Task: estimate the vdW-DF-cx result for Sb_Se (site 1 of 4) in HfSn₃Se₈ (No. 2) (1 in 16) (remark: doubtful: it includes the strain energy of another functional's geometry).
Answer: energy of substitution 1.41 eV

Task: estimate the HSE06 hybrid DFT result for Zr_Co in Co₂FeSi (No. 225) (1 in 16).
Answer: energy of substitution 3.26 eV

Q: What does GGA-PBEsol give for B substituting for N (next to 3 Mo and 3 V) in V3Mo5N8 (P-3m1) (1 in 16)?
A: The energy of substitution is 1.62 eV.

Task: estimate the OFR2 result for As substituting for Co in TaCo2Al (Fm-3m) (1 in 16) (remark: doubtful: it includes the strain energy of another functional's geometry).
Answer: energy of substitution 2.50 eV

Q: What does MACE-MPA-0 (machine-learned potential) give for Sb substituting for Ge in Sr4GeTeI2 (P2/m) (1 in 4)?
A: The energy of substitution is -1.00 eV.

Q: What does PET-MAD-S 1.6 (machine-learned potential) give for Si_Sb in Hf₂CSb (No. 166) (1 in 7)?
A: The energy of substitution is 0.29 eV.

Q: What does rMS-RPBEl give for La substituting for Sr (9-fold site) in Sr5Ag2In (Fmmm) (1 in 20) (remark: doubtful: it includes the strain energy of another functional's geometry)?
A: The energy of substitution is 0.31 eV.

Task: estimate the HSE06 hybrid DFT result for As_Se (site 1 of 2) in MgCd₇Se₃Te₅ (No. 8) (1 in 6).
Answer: energy of substitution 2.36 eV

Q: What does r2SCAN meta-GGA give for Zn_Mn in AlB2-type MnB₂ (1 in 8)?
A: The energy of substitution is 2.93 eV.

Q: What does r2SCAN meta-GGA give for Hg_In in orthorhombic perovskite YInO₃ (1 in 8)?
A: The energy of substitution is 5.08 eV.

Q: What does r2SCAN meta-GGA give for Zr substituting for Y in Mg3Y3RhCuZn (P3) (1 in 9)?
A: The energy of substitution is 0.47 eV.

Task: estimate the r2SCAN meta-GGA result for Sn substituting for Al (5-fold site) in BaAuAl6 (P4/mmm) (1 in 24).
Answer: energy of substitution -0.18 eV

Q: What does PET-MAD-S 1.6 (machine-learned potential) give for Ta_Y (next to 12 Si) in Y₂RhSi₃ (No. 194) (1 in 8)?
A: The energy of substitution is 2.81 eV.

Task: estimate the MACE-MPA-0 (machine-learned potential) result for Mg substituting for Ta in L12 TaRh3 (Pm-3m) (1 in 8).
Answer: energy of substitution 1.43 eV

Q: What does r²SCAN+SOC give for Hg_Al (next to 1 Al and 4 Au) in Ba₂Au₂Al₆Si₃ (No. 107) (1 in 12) (remark: doubtful: it includes the strain energy of another functional's geometry)?
A: The energy of substitution is 0.84 eV.

Q: What does HSE06+D3(BJ) give for Cd_In (site 1 of 2) in In₃Te₄ (No. 166) (1 in 12) (remark: doubtful: it includes the strain energy of another functional's geometry)?
A: The energy of substitution is 0.00 eV.

Q: What does TM give for Se_P (next to 3 Ti and 3 V) in TiV₃C₂P₂ (No. 156) (1 in 8) (remark: doubtful: it includes the strain energy of another functional's geometry)?
A: The energy of substitution is 0.43 eV.

Task: estimate the r²SCAN+SOC result for B substituting for Zn (site 2 of 2) in CdHgZn2Te4 (R3m) (1 in 8) (remark: doubtful: it includes the strain energy of another functional's geometry).
Answer: energy of substitution 3.77 eV

Task: estimate the r2SCAN meta-GGA result for Ta_Nb (site 2 of 2) in α-Nb₂C (No. 62) (1 in 16).
Answer: energy of substitution -0.10 eV

Task: estimate the r2SCAN meta-GGA result for Si_Ge (site 2 of 3) in LaYRh₂Ge₄ (No. 12) (1 in 16).
Answer: energy of substitution 0.04 eV

Task: estimate the r2SCAN meta-GGA result for N substituting for B in YB6 (Pm-3m) (1 in 48) (remark: doubtful).
Answer: energy of substitution 2.71 eV

Q: What does r2SCAN meta-GGA give for Cd_Nb (site 1 of 3) in BaNb₇O₉ (No. 123) (1 in 14)?
A: The energy of substitution is 2.78 eV.

Q: What does GGA-PBEsol give for Te substituting for Mg in rock-salt MgSe (Fm-3m) (1 in 27)?
A: The energy of substitution is 4.49 eV.

Q: What does r2SCAN meta-GGA give for Pb_Pt (next to 3 Al and 5 Ru) in Ru₃Pt₄NiAl₄ (No. 8) (1 in 12)?
A: The energy of substitution is 1.91 eV.